Computed values

decomposition of adsorbed Al(CH3)2Cl to adsorbed Al(CH3)Cl and adsorbed CH3 on the Cu(111) surface was studied in r2SCAN+rVV10//rev-vdW-DF2 (remark: the same calculation in rev-vdW-DF2 missed its lab check), where its transition-state energy relative to the adsorbed reactant equals 0.45 eV and its transition-state energy relative to the gas-phase reactant equals -0.91 eV.
FC6H4NH2 adsorbed on OH-terminated amorphous SiO2 (4.1 OH nm⁻²) (cell footprint 1.45 nm²) was studied in transition-state theory on rev-vdW-DF2//r2SCAN+rVV10 (remark: not checked against measurements; one patch of a glass that a learned potential made; the slab has a lower form), where its Arrhenius desorption activation energy of the intact molecule at 250 °C equals 0.98 eV, its decadic logarithm of the molecular desorption rate constant in s⁻¹ at 150 °C equals 6.7, its decadic logarithm of the molecular desorption rate constant in s⁻¹ at 250 °C equals 8.9, its decadic logarithm of the molecular desorption rate constant in s⁻¹ at 350 °C equals 10.4 and its decadic logarithm of the molecular desorption rate constant in s⁻¹ at 450 °C equals 11.5.
Within transition-state theory on ωB97M-V//r2SCAN+rVV10, HfCl4 adsorbed on a full inhibitor layer of butylphosphonic acid (bound by BuPO3H2 + H* → PC4H10O3* + H2; 5.1 per nm²) on Si(100)-(2×1), with one H on each dimer atom (1.18 nm² cell, gas at 10 Pa) (remark: not checked against measurements; with estimated vibrations) is found to have a base-10 logarithm of the equilibrium fractional coverage of the intact adsorbate at 250 °C, without reactions of -7.5.
One NO molecule in glassy phosphosilicate network of composition Si32P4O74 with 0.125 P atoms per Si (static geometry at the minimum-energy site of one simulation cell, centre 2.77 Å from the closest atom of the guest-free glass, closest contact N···O = 2.64 Å) was studied in r2SCAN+rVV10 (remark: the glass is a bond-switching model; the search can miss sites where the gas takes an electron or reacts), where its overall charge on the molecule by Bader partitioning equals -0.02 e, its retained fraction of the free molecule's spin moment, m/m_free equals 0.97, its intramolecular bond length equals 1.167 angstrom, its maximum host-atom displacement equals 0.20 angstrom and its glass strain energy equals 0.01 eV.
Within RPBE on r2SCAN geometries, lead on the molybdenum sublattice at the γus configuration for (110) slip by 1/2[1-11] in Mo (molybdenum) (Im-3m, no. 229) (remark: not checked against measurements) is found to have a segregation energy at the site closest to the fault plane (negative = bound) of -0.911 eV.
Co_i diffusion in WSi2 (tungsten disilicide) (I4/mmm, no. 139) was studied in r2SCAN meta-GGA (remark: not checked against measurements; may not be converged with the cell's size), where its transition-state solution energy of Co, highest saddle, vs. elemental bulk Co equals 6.29 eV.
Mn on Si's site in 4H-SiC (P63mc) (4H polytype, quasi-cubic (k) Si site, charge +1, 2 unpaired electrons, no free-carrier scattering, averaged over directions) was studied in r2SCAN + T-matrix and Boltzmann transport (remark: this method missed its lab check on dopants that give free carriers; the defect's scattering is probably a little low; leaves out scattering by the defect's spin or reorientation), where its defect concentration for a 10% reduction in lattice thermal conductivity at room temperature equals 7.2e+18 cm⁻³ and its defect concentration for a 50% reduction in lattice thermal conductivity at room temperature equals 1.4e+20 cm⁻³.
an adlayer of atomic O on Ir(111) (1.03 nm² cell) was studied in rev-vdW-DF2 (remark: the surface itself rearranges), where its work function at a coverage of 15.5 per nm² equals 6.68 eV and its Bader net charge per adsorbed species (mean) at 15.5/nm² equals -0.71 e.
Within r2SCAN ΔSCF on r2SCAN+rVV10 geometries, a Cl atom (bonded to Al of the surface) of reacted SiHCl3 (split into Cl2H2OSi (with OH from the slab, with no bond to the surface) and Cl (on Al)) on amorphous Al2O3 with a surface OH density of 7.2 nm⁻² (areal coverage of 0.90 per square nanometer) (remark: not checked against measurements; one small patch, and a learned potential made the glass; the surface is metastable, as it has a lower form; other products may be lower) is found to have a Cl 2p3/2 core-level shift with respect to Si-bound Cl in gaseous SiHCl3 of -3.19 eV, a Cl 2p3/2 CLS in the initial-state approximation, relative to Cl bonded to Si in isolated SiHCl3 molecules of -2.28 eV and a Cl 2p3/2 final-state shift (screening part only) vs. Si-bonded Cl in SiHCl3(g) of -0.91 eV.
Within transition-state theory on optB88-vdW//r2SCAN+rVV10, the reaction [C2H5S]* + Hf(NMe2)4 → NMe2* + [C2H5S]Hf(NMe2)3 (Hf(NMe2)4 = tetrakis(dimethylamido)hafnium) at a full inhibitor layer of ethanethiol (bound by EtSH + OH* → C2H5S* + H2O; 3.3 per nm²) on OH-terminated amorphous HfO2 (6.7 OH nm⁻²) (1.19 nm² slab cell, gas phase at 10 Pa) (remark: not checked against measurements; from a constrained structure, not a true saddle; in the adsorbed product the ligand only bridges to the surface; one patch of a glass that a learned potential made; the products lie above the transition state; with estimated vibrations) is found to have a log10 of the site-normalised net rate (s⁻¹) at 150 °C, parallel reactions not considered of -6.2, a log10 of the site-normalised net rate (s⁻¹) at 250 °C, parallel reactions not considered of -6.5 and a log10 of the site-normalised net rate (s⁻¹) at 350 °C, parallel reactions not considered of -6.7.
Within r2SCAN meta-GGA, vacancy-mediated aluminum diffusion in Hf (hafnium) (P6_3/mmc, no. 194) (on the Hf sublattice, in a pair with one Hf vacancy) is found to have a m_Al at the TS of 0.0 μB, a V_rel (saddle point) of -10.7 Å^3 and a shortest Al–Hf separation in the transition-state geometry of 2.76 angstrom.
Within r2SCAN-D4//ωB97X-D3(BJ), gaseous RuI(CO)⁺ (triplet, cation of: carbonyliodoruthenium) (remark: the singlet is spin-contaminated, so the true gap is probably about twice this) is found to have a S–T gap E_singlet − E_triplet (without ZPVE) of 0.18 eV.
An In atom (bonded to 4 O at 2.05 to 2.09 Å) in a-InGaZnO4 obtained at a quenching rate of 270 K ps⁻¹ (pristine, quenched model 2) was studied in r2SCAN with semicore states (remark: such values missed their lab check, which had only other elements; a learned potential made the glass), where its C_Q(¹¹⁵In) equals 306 MHz.
Within optB86b-vdW, antiparallel BL HfS2 in the AbC AcB → AbC BaC sliding transition (layers pressed together at 1 GPa, registry given from bottom to top, anions as capital letters) (remark: not checked against measurements; sensitive to the choice of valence shells) is found to have a formation energy of a shear domain wall within the FK model of 0.797 eV/nm, a formation energy of a tensile domain wall within the FK model of 1.241 eV/nm and a width of a tensile domain wall in the Frenkel–Kontorova model of 6.15 nm.
Co migration by the vacancy mechanism in NiSi (Pnma) (on Si's site, paired with a vacancy of Si, axes b < a < c) was studied in RPBE on r2SCAN geometries (remark: not checked against measurements; an upper bound; activation energies built on it missed their lab check), where its migration energy along [010] equals 0.76 eV, its upper limit on the migration energy for diffusion in all three dimensions equals 1.40 eV and its E_saddle,max (solute hops) − E_min (solute–vacancy pair) equals 0.33 eV.
Within PBE0-D3(BJ)//ωB97X-D3(BJ), the gas-phase dissociative electron attachment e⁻ + RhO3 → RhO2⁻ + O (remark: not checked against measurements; the double hybrid and the other functionals disagree) is found to have a minimum energy thermochemically required for the reaction at 0 K of 0.54 eV.
Within ωB97M-V//ωB97X-D3(BJ), the gas-phase dissociative electron attachment e⁻ + B(OMe)3 → B(OMe)2⁻ + OCH3 (remark: not checked against measurements) is found to have a minimum energy thermochemically required for the reaction at 0 K of 5.25 eV.
An O atom (bonded to 1 Ga and 3 Zn; 3.17 Å from the defect) at an O vacancy (charge 0; the missing O was bonded to 1 Ga and 2 Zn; nearest metals Ga at 1.5 Å, Zn at 1.7 Å, Zn at 1.7 Å, Zn at 3.4 Å and Zn at 3.4 Å) in amorphous In-Ga-Zn-O (In:Ga:Zn = 1:1:4) was studied in HSE06 on r2SCAN geometries (remark: such values missed their lab check; a learned potential made the glass), where its NQCC C_Q for ¹⁷O equals 2.27 MHz.
The reaction O-H* + Hf(MeCp)2Me2 → O-Hf(MeCp)2Me* + CH4 (Hf(MeCp)2Me2 = dimethylbis(methylcyclopentadienyl)hafnium) on β-phase Si3N4(0001) covered by 6.0 OH and 6.0 NH per nm² (cell footprint 1.50 nm²) was studied in rev-vdW-DF2//r2SCAN+rVV10 (remark: not checked against measurements; the slab has a lower form), where its reaction energy from the separated reactants to the adsorbed products equals -2.36 eV, its reaction energy to the fully separated products, referenced to the separated reactants equals -2.22 eV, its overall reaction energy, separated reactants to separated products (annealed surface) equals -2.33 eV and its reaction energy for desorption of the gaseous product equals 0.14 eV.
H_O in corundum-type gallium oxide (q = +1, defect density 1×10²⁰ cm⁻³, without phonon-carrier scattering) was studied in HSE06 (partly with r2SCAN force constants) + T-matrix and Boltzmann transport (remark: the same calculation in r2SCAN missed its lab check on dopants that give free carriers), where its average phonon-defect scattering rate at 1.5 THz due to the mass difference only equals 0.0097 ns⁻¹, its average phonon-defect scattering rate at 2 THz due to the mass difference only equals 0.028 ns⁻¹, its average phonon-defect scattering rate at 3 THz due to the mass difference only equals 0.12 ns⁻¹, its average phonon-defect scattering rate at 4 THz due to the mass difference only equals 0.25 ns⁻¹, its average phonon-defect scattering rate at 6 THz due to the mass difference only equals 0.19 ns⁻¹ and its average phonon-defect scattering rate at 8 THz due to the mass difference only equals 1.4 ns⁻¹.
the dissociation of adsorbed CH3CO into adsorbed CH2CO and H on Ni(111) was studied in optB88-vdW//rev-vdW-DF2 (remark: the same calculation in rev-vdW-DF2 missed its lab check), where its transition-state energy relative to the adsorbed reactant equals 0.89 eV.
an isolated neutral V–Xe atom pair (state: lowest found, energy reference: free atoms) was studied in scalar-relativistic Hartree-Fock (remark: not checked against measurements), where its E_int at R = 0.3 Å equals 7912.8 eV, its E_int at R = 0.35 Å equals 5356.8 eV, its E_int at R = 0.4 Å equals 3779.8 eV, its E_int at R = 0.45 Å equals 2750.0 eV, its E_int at R = 0.5 Å equals 2017.0 eV and its E_int at R = 0.6 Å equals 1107.4 eV.
Within r2SCAN meta-GGA, brittle cleavage parallel to the (01-12) crystallographic plane of Bi (bismuth) (R-3m, no. 166) (A7 structure, cleaved between atomic layers separated by 3.07 Å) (remark: not checked against measurements; may depend on the slab's thickness) is found to have a Griffith work of fracture after relaxation in a 1×1 in-plane cell (both fracture surfaces together) of 0.582 J/m².
Within DFT (PBEsol), atomic silicon adsorbed on the Si-terminated (10-12) surface of NbSi2 in the C40 structure (unreconstructed surface, lowest-energy termination) (remark: the same calculation in r2SCAN missed its lab check on pure metals' adatoms; this ideal face wouldn't be stable in equilibrium) is found to have a migration energy along [010] of 0.58 eV, an ETS − E(lowest metastable state) on the migration path along [010] of 0.45 eV, a migration barrier across [010] of 0.80 eV and a migration barrier across [010] relative to the lowest metastable state on the path of 0.80 eV.